Calculated properties

r2SCAN run on CsTlO (P-1) finished: highest phonon frequency at q = 0 for the cell used in the calculation = 371.1 1/cm
SevenNet-0 (machine-learned potential) run on SnGe3O8 (P2/m) finished: highest phonon frequency at q = 0 for the cell used in the calculation = 770.8 1/cm
MACE-MPA-0 (machine-learned potential) run on BaSrZrSnO6 (I-4) finished: highest phonon frequency at q = 0 for the cell used in the calculation = 715.5 1/cm
PET-MAD-S 1.6 (machine-learned potential) run on AlIn3N4 (Pm-3m) finished: highest phonon frequency at q = 0 for the cell used in the calculation = 566.7 1/cm
SevenNet-0 (machine-learned potential) run on Cs6OBrCl3 (R-3c) finished: highest phonon frequency at q = 0 for the cell used in the calculation = 186.4 1/cm, Cs₆OCl₄–Cs₆OBr₄ mixing energy (R3̄c endmembers as reference) = 7.278 meV per atom
r2SCAN run on Zn₄SiGe₃N₈ (P1) finished: highest phonon frequency at q = 0 for the cell used in the calculation = 849.5 1/cm, ZnGeN₂–ZnSiN₂ mixing energy (P21/c endmembers as reference) = 3.398 meV per atom
PET-MAD-S 1.6 (machine-learned potential) run on Ba₂SrTiMoO₈ (R3m) finished: highest phonon frequency at q = 0 for the cell used in the calculation = 934.7 1/cm
MACE-MPA-0 (machine-learned potential) run on Pb2TeS (P4/mmm) finished: highest phonon frequency at q = 0 for the cell used in the calculation = 96.85 1/cm
PBEsol run on ZnCdSnO₄ (Pmc2₁) finished: highest phonon frequency at q = 0 for the cell used in the calculation = 627.5 1/cm
rigid-ion Morse (force field) run on Sc2TiSiO7 (Cm) finished: highest phonon frequency at q = 0 for the cell used in the calculation = 1001 1/cm, Sc₂Si₂O₇–Sc₂Ti₂O₇ mixing energy (C2/m endmembers as reference) = 6.937 meV per atom
LDA run on SiGe (Cmc2₁) finished: highest phonon frequency at q = 0 for the cell used in the calculation = 413.0 1/cm, mixing energy relative to Ge and Si in the P63/mmc structure = 19.84 meV per atom
PBE run on HfTiGe₂O₈ (Immm) finished: highest phonon frequency at q = 0 for the cell used in the calculation = 787.7 1/cm, TiGeO₄–HfGeO₄ mixing energy (Cmmm endmembers as reference) = 4.732 meV per atom
PBE run on Yb2SeS (P4/mmm) finished: highest phonon frequency at q = 0 for the cell used in the calculation = 203.7 1/cm
PET-OMat-S (machine-learned potential) run on AlGaPAs (R3m) finished: highest phonon frequency at q = 0 for the cell used in the calculation = 435.6 1/cm
r2SCAN run on Al₃BP₄ (P4̄3m) finished: highest phonon frequency at q = 0 for the cell used in the calculation = 572.0 1/cm, AlP–BP mixing energy (F4̄3m endmembers as reference) = 172.7 meV per atom
PET-OMat-S (machine-learned potential) run on Ti4Fe8SnC3 (Pm-3m) finished: highest phonon frequency at q = 0 for the cell used in the calculation = 398.1 1/cm
PET-OMAD-S (machine-learned potential) run on InGa₂AlP₄ (Pm) finished: highest phonon frequency at q = 0 for the cell used in the calculation = 420.5 1/cm, Ga₃AlP₄–In₃AlP₄ mixing energy (Amm2 endmembers as reference) = 15.61 meV per atom
PBE+U run on Sr2HfTiO6 (I4/m) finished: highest phonon frequency at q = 0 for the cell used in the calculation = 798.7 1/cm
MACE-MPA-0 (machine-learned potential) run on Pb2LaNbS6 (Pmm2) finished: highest phonon frequency at q = 0 for the cell used in the calculation = 489.8 1/cm
r2SCAN run on AlBN2 (P-4m2) finished: highest phonon frequency at q = 0 for the cell used in the calculation = 951.5 1/cm
MACE-MPA-0 (machine-learned potential) run on Zn₄SO₃ (P4̄3m) finished: highest phonon frequency at q = 0 for the cell used in the calculation = 416.8 1/cm, ZnO–ZnS mixing energy (F4̄3m endmembers as reference) = 60.44 meV per atom
PBEsol run on Ga₆Te₄SeS, 2D sheet finished: highest phonon frequency at q = 0 for the cell used in the calculation = 315.0 1/cm, mixing enthalpy ΔH_mix with respect to Ga₃Te₂Se and Ga₃Te₂S in the same 2D structure = 0.221 meV per atom
MACE-MPA-0 (machine-learned potential) run on BaPbTiSnO₆ (F4̄3m) finished: highest phonon frequency at q = 0 for the cell used in the calculation = 706.0 1/cm
SevenNet-0 (machine-learned potential) run on Bi₂ScAlO₆ (I4/m) finished: highest phonon frequency at q = 0 for the cell used in the calculation = 704.3 1/cm